We ran SCAN+rVV10 on a neutral calcium antisite on the magnesium site in Rb2CaMgBi2 (P-4m2) (supercell size: 24 atoms, reference: pure elements) (remark: doubtful: it includes the strain energy of another functional's geometry) and found that its ΔEf is -0.64 eV.

We ran r²SCAN+rVV10 on Sc3AsTe (P21/m) and found that its average volume per atom is 22.4 Å3/atom.

We ran BEEF-vdW on a tellurium dopant on a sulfur site (6-fold site) in Nb3S4 (P6_3/m) (1 of 16 replaced) (remark: doubtful: it includes the strain energy of another functional's geometry) and found that its substitution energy is 2.50 eV.

When a lanthanum dopant on a barium site in BaPtBi (P-6m2) (1 of 8 replaced) is calculated with r2SCAN, the substitution energy is -0.35 eV.

We ran PBEsol on HfWO4 (I41md) and found that its near-Fermi-level density of states (DOS, window half-width ≈ 0.4 eV) is 0.374 states/eV per atom, its Hill shear modulus is 90.12 GPa, its aggregate Young's modulus Y (VRH) is 241.8 GPa, its elastic tensor component C11 is 495.4 GPa, its elastic tensor component C12 is 70.14 GPa and its elastic tensor component C13 is 196.0 GPa.

When Y2SbTe (P4/mmm) is calculated with HSE06 (remark: doubtful: it includes the strain energy of another functional's geometry), the formation enthalpy is -1.52 eV per atom.

We ran HSE06 on ScNi2Zn (P4/mmm) and found that its theoretical E_gap is 0.00 eV.

We ran r2SCAN on Sr3Ag (R-3c) and found that its average volume per atom is 47.6 Å3/atom.